Simulation summary

Crystal & Space group & Case & Functional & Result \\
\hline
Cs$_{4}$ZnBeSn$_{2}$Te$_{8}$ & #9 & - & r2SCAN+rVV10 & density 4.86 g/cm³; energy above competing phases 3 meV/atom; cohesive energy 3.01 eV/atom \\
Ba$_{5}$Pd$_{6}$ & #65 & - & r2SCAN meta-GGA & density 6.83 g/cm³; energy above competing phases 38 meV/atom; cohesive energy 3.73 eV/atom; states at Fermi level 0.17 per eV per atom \\
WSbOF$_{9}$ & #85 & - & r2SCAN+rVV10 & bulk modulus 28 GPa \\
NiGeO$_{3}$ & #148 & - & r2SCAN meta-GGA & shear modulus 105 GPa; Young's modulus 271 GPa \\
Bi$_{12}$TiO$_{20}$ & #197 & - & G₀W₀@r2SCAN (with r2SCAN's spin-orbit coupling added) & calculated least direct gap by G0W0 with spin-orbit coupling 3.79 eV; calculated excess of the least direct gap over the band gap by G0W0 with spin-orbit coupling 0.27 eV \\
BaTeF$_{6}$ & #2 & gap: G0W0 & G₀W₀@r2SCAN & calculated least direct gap by G0W0, before the exciton 7.40 eV \\
CaLaY$_{2}$ & #166 & - & r2SCAN meta-GGA & density 4.09 g/cm³; energy above competing phases 84 meV/atom; cohesive energy 3.48 eV/atom; states at Fermi level 1.31 per eV per atom \\
Lu$_{2}$Sc$_{3}$Ge$_{3}$ & #193 & - & DFT (PBEsol) & density 7.01 g/cm³; energy above competing phases 47 meV/atom; states at Fermi level 0.52 per eV per atom \\